Calculated properties

Crystal	Space group	System	Theory	K0 [GPa]
TiAlC2	P4/mmm	-	SevenNet-0 (machine-learned potential)	274
BaCdAgGe2	I-4m2	-	DFT-PBEsol	61
Pt2Ni2AgIrAl6	I4mm	-	PET-OMat-S (machine-learned potential)	164
CuAgBr2	P-4m2	-	DFT-PBEsol	44
HfZr5C3N3	P3m1	-	MACE-MPA-0 (machine-learned potential)	226
Sc2AsSe	P4/mmm	-	MACE-MPA-0 (machine-learned potential)	82
ZrAgIn	F-43m	-	HSEsol	108
Sn3SiO8	Immm	-	rigid-ion Morse (force field)	226
Ag2HgPbS2Te2	Fmm2	-	PET-OMAD-S (machine-learned potential)	46
Al3BN2P2	P-4m2	-	DFT-r2SCAN	157
YScSeS	Cm	-	DFT-PBEsol	95
CsK3AuCl3	Pm-3m	-	DFT-PBEsol	16
YAgS2	P3m1	-	PET-MAD-S 1.6+D3(BJ) (machine-learned potential)	66
Ce2N2S	P-3m1	-	PET-OMat-S (machine-learned potential)	110
Sc6Se3Te2O	C2/m	-	SevenNet-l3i5 (machine-learned potential)	82
Y2LuF3Br6	C2/m	-	SevenNet-l3i5+D3(BJ) (machine-learned potential)	18
SrBaSi	P42/mmc	-	DFT-PBEsol	25
Cd6ZnS2Se5	R3m	-	Stillinger-Weber (force field)	58
Hg4S3Se	Pmn21	-	DFT-PBEsol	57
IrPdSi	F-43m	-	PET-OMAD-S (machine-learned potential)	220
CdGe2SiP4	Fmm2	-	DFT-PBEsol	58
Rb4AuI2Cl	P2/m	-	DFT-PBEsol	12
MoV2TaC4	Pmm2	-	PET-OMAD-S (machine-learned potential)	299
MoAs2	C2/m	under 10 GPa pressure	DFT-PBEsol	202
V5Ir	Cmmm	-	DFT-PBEsol	238
W2CGe	R3m	-	DFT-PBEsol	246
Na2YAgBr6	R3	-	DFT-PBEsol	12
Ba2ScAgO4	P4/mmm	-	DFT-PBEsol	92
Mg2Sc6C	Fm-3m	-	MACE-MPA-0 (machine-learned potential)	58
Au2O3	Fdd2	-	PET-OMAD-S (machine-learned potential)	95
In2Ga2SbAs3	P4mm	-	DFT-PBEsol	56
Hf2ZrTiN4	Pmm2	-	DFT-PBEsol	276